formula & case & functional & remark & bond distance R(N–N) [Å] & height h above the top non-H atom of the adsorbate-free slab [Å] \\
\hline
HfO$_2$(001) (monoclinic, fluorinated, bridging F: 7.6 nm⁻²) & N atom (bonded to N) of intact adsorbed N2O, at a coverage of 0.95/nm² & r2SCAN+rVV10 & one of several forms of this termination; the surface is metastable, as it has a lower form & 1.12 & 2.3 \\